Task: estimate the r2SCAN meta-GGA result for RuCuZn2 in Fm-3m.
Answer: ρ 9.53 g/cm³, formation energy with respect to competing phases 85 meV/atom, cohesive energy of the solid 3.34 eV atom⁻¹ and D(EF) 0.25 per eV per atom

Q: What does r2SCAN meta-GGA give for BiO5Ru in P1, triclinic?
A: The ρ is 5.51 g/cm³, the formation energy with respect to competing phases is 127 meV/atom and the cohesive energy of the solid is 4.16 eV atom⁻¹.

Q: What does r2SCAN+rVV10 give for BiInO2 in Pnma, orthorhombic?
A: The ρ is 8.89 g/cm³, the formation energy with respect to competing phases is 61 meV/atom, the cohesive energy of the solid is 4.14 eV atom⁻¹ and the D(EF) is 0.13 per eV per atom.

Q: What does r2SCAN+rVV10 give for MgO9Sr2Zr3 in P4/mmm, tetragonal?
A: The ρ is 4.89 g/cm³, the formation energy with respect to competing phases is 289 meV/atom and the cohesive energy of the solid is 6.58 eV atom⁻¹.

Task: estimate the r2SCANh result for Ag16Be7Ge8VS32 in C2.
Answer: ρ 4.48 g/cm³

Q: What does r2SCAN meta-GGA give for S2SeSnTl2 in C2/m, monoclinic?
A: The ρ is 6.34 g/cm³, the formation energy with respect to competing phases is 16 meV/atom and the cohesive energy of the solid is 3.12 eV atom⁻¹.

Task: estimate the r2SCAN meta-GGA result for Li8NbO6 in P-1, triclinic.
Answer: ρ 3.13 g/cm³, formation energy with respect to competing phases 57 meV/atom and cohesive energy of the solid 4.59 eV atom⁻¹

Task: estimate the r2SCAN+rVV10 result for As8Bi7S24W in P1, triclinic.
Answer: ρ 5.30 g/cm³, formation energy with respect to competing phases 100 meV/atom and cohesive energy of the solid 3.36 eV atom⁻¹